Computed values

CdMnTe2 in R3m | a test of r2SCAN+rVV10's magnetic order (no splitting calculated) | average altermagnetic spin splitting (HSE06): 0.000 eV
CuNiTe2O8 in P21/c | a study of an altermagnet's splitting in HSE06 (with r2SCAN's k-mesh correction) (remark: from a coarse k-mesh) | average altermagnetic spin splitting (HSE06): 0.049 eV
MgMn4Se5 in I-4 | a study of an altermagnet's splitting in HSE06 (with r2SCAN's k-mesh correction) (remark: from a coarse k-mesh) | average altermagnetic spin splitting (HSE06): 0.058 eV
aluminum ruthenium oxide AlRuO4 in No. 113 | a test of r2SCAN's magnetic order (no splitting calculated) | average altermagnetic spin splitting (HSE06): 0.000 eV
potassium titanium fluoride KTiF4 in No. 11 | HSE (remark: from a coarse k-mesh) | average altermagnetic spin splitting (HSE06): 0.001 eV
copper cobalt bromide Cu2CoBr4 in No. 121 | a test of r2SCAN+U+rVV10's magnetic order (no splitting calculated) | average altermagnetic spin splitting (HSE06): 0.000 eV
CaFeSiO5 in C2/c | a study of an altermagnet's splitting in HSE06 (with r2SCAN's k-mesh correction) (remark: from a coarse k-mesh) | average altermagnetic spin splitting (HSE06): 0.055 eV
FeMoO(PO4) in P4122 | a study of an altermagnet's splitting in HSE06 (with r2SCAN+U's k-mesh correction) (remark: from a coarse k-mesh) | average altermagnetic spin splitting (HSE06): 0.150 eV